Computed values

compound & symmetry & method & remark & net spin moment [μB/atom] \\
\hline
LuTe3 & P-1, triclinic & r2SCAN+rVV10 & - & 0.0 \\
CsCl-type RhIn & Pm-3m & r2SCAN+rVV10 & - & 0.0 \\
Be2CuP2N5 & Cmc21, orthorhombic & r2SCAN & - & 0.0 \\
Al16In15MoSb32 & P-42m, tetragonal & r2SCAN & the magnetic order is undecided & 0.0 \\